rev-vdW-DF2 run on clean Cu(100), ordered monolayer of the thiol C8H18S (R-SH → RS* + ½ H2, R = octyl) (remark: this kind of calculation missed its lab check; without the metal adatoms that real thiolates bind) finished: grafting density σ with minimum energy per molecule (σ = 3.94, 4.51 or 5.26) = 3.94 molecules/nm²
optB88-vdW on rev-vdW-DF2 geometries run on clean monoclinic HfO2(-111), ordered monolayer of the amine C4H11N (R-NH2 → RNH2*, R = butyl) (remark: this kind of calculation missed its lab check) finished: molecular surface concentration (2.29 or 4.58, whichever has the lower energy per molecule) = 2.29 molecules/nm²